First-principles data

An In atom (bonded to 6 O; 2.45 Å from the defect) at an O vacancy holding one H (charge +1; as H on metal; the missing O was bonded to 3 In and 1 Zn; nearest metals In at 1.9 Å, In at 2.5 Å, Zn at 2.6 Å, In at 2.7 Å and In at 3.3 Å) in a-InGaZnO (In:Ga:Zn = 2:1:1) was studied in r2SCAN meta-GGA (remark: such values missed their lab check, which had only other elements; a learned potential made the glass; includes a lasting rearrangement of the glass), where its indium-115 quadrupolar coupling C_Q equals -278 MHz and its asymmetry parameter of the nuclear quadrupole interaction equals 0.72.
An In atom (bonded to 6 O; to 5 O without the defect; 2.61 Å from the defect) at interstitial H (charge -1; as a hydroxyl; nearest metals Ga at 2.4 Å, In at 2.6 Å, Ga at 2.7 Å, Zn at 2.8 Å and In at 3.3 Å) in a-InGaZnO4 was studied in LAK on r2SCAN geometries (remark: such values missed their lab check, which had only other elements; a learned potential made the glass; it may ionize in a larger cell; metals trap two of the electrons, and in HSE06 such forms are almost never as stable as charge +1), where its indium-115 quadrupolar coupling C_Q equals -178 MHz.
An In atom (bonded to 6 O; 3.19 Å from the defect) at an O vacancy holding one H (charge +1; as H on metal; the missing O was bonded to 2 In and 1 Zn; nearest metals In at 2.1 Å, In at 2.1 Å, Zn at 2.2 Å, In at 3.2 Å and Zn at 3.2 Å) in a-InGaZnO (In:Ga:Zn = 5:1:3) was studied in r2SCAN meta-GGA (remark: such values missed their lab check, which had only other elements; a learned potential made the glass; the sign means little, as η is near 1), where its indium-115 quadrupolar coupling C_Q equals -78 MHz and its asymmetry parameter of the nuclear quadrupole interaction equals 0.95.
An In atom (bonded to 6 O at 2.09 to 2.26 Å) in amorphous In-Ga-Zn oxide (In:Ga:Zn = 10:1:1) (defect-free, quenched sample 2) was studied in r2SCAN with semicore states (remark: such values missed their lab check, which had only other elements; a learned potential made the glass), where its indium-115 quadrupolar coupling C_Q equals 202 MHz.
An In atom (bonded to 6 O; to 5 O without the defect; 2.55 Å from the defect) at an O vacancy (charge +2; the missing O was bonded to 2 In and 2 Zn; nearest metals Zn at 2.1 Å, In at 2.1 Å, In at 2.5 Å, Zn at 2.7 Å and Zn at 3.3 Å) in a-InGaZnO (In:Ga:Zn = 1:1:2) was studied in r2SCAN meta-GGA (remark: such values missed their lab check, which had only other elements; a learned potential made the glass), where its indium-115 quadrupolar coupling C_Q equals 222 MHz and its asymmetry parameter of the nuclear quadrupole interaction equals 0.65.
An In atom (bonded to 6 O; 2.73 Å from the defect) at interstitial H (charge +1; as a hydroxyl; nearest metals Zn at 2.4 Å, Zn at 2.5 Å, In at 2.6 Å, In at 2.7 Å and In at 2.9 Å) in a-In-Zn-O (cation ratio In:Zn = 2:1) was studied in LAK on r2SCAN geometries (remark: such values missed their lab check, which had only other elements; a learned potential made the glass), where its indium-115 quadrupolar coupling C_Q equals -137 MHz.
Within HSE06 on r2SCAN geometries, an In atom (bonded to 6 O at 2.10 to 2.30 Å) in a-InGaZnO (In:Ga:Zn = 3:2:1) (no defects, quench #2) (remark: such values missed their lab check, which had only other elements; a learned potential made the glass) is found to have an indium-115 quadrupolar coupling C_Q of 263 MHz.
Within HSE06 on r2SCAN geometries, an In atom (neighbours O at 2.03, 2.05, 2.15, 2.20 and 2.22 Å; nearest metal In at 3.12 Å; 2.31 Å from the defect) at an O vacancy (charge +2; the missing O was bonded to 4 In; nearest metals In at 1.9 Å, In at 2.3 Å, In at 2.6 Å, In at 2.8 Å and In at 3.0 Å) in a-In2O3 (remark: such values missed their lab check, which had only other elements; a learned potential made the glass) is found to have an indium-115 quadrupolar coupling C_Q of 247 MHz and an asymmetry parameter of the nuclear quadrupole interaction of 0.86.